DFT results

With LAK on r²SCAN geometries, we obtain for a Ga atom (neighbours O at 1.82, 1.83 and 1.85 Å; nearest metal Zn at 2.68 Å; 2.71 Å from the defect) at an O vacancy holding one H (charge 0; as H on metal; the missing O was bonded to 1 Ga and 2 Zn; nearest metals Zn at 1.8 Å, Zn at 2.1 Å, Zn at 2.7 Å, Ga at 2.7 Å and Zn at 2.8 Å) in amorphous gallium zinc oxide with an atomic Ga:Zn ratio of 1:5 (remark: not checked against measurements; a learned potential made the glass; the isotropic part lacks core polarization; this form is never the stable one in HSE06) an isotropic ⁶⁹Ga hyperfine coupling of 812 MHz, a principal ⁶⁹Ga hyperfine value (smallest in size) of 757 MHz, a principal ⁶⁹Ga hyperfine value (middle in size) of 766 MHz and a principal ⁶⁹Ga hyperfine value (largest in size) of 914 MHz.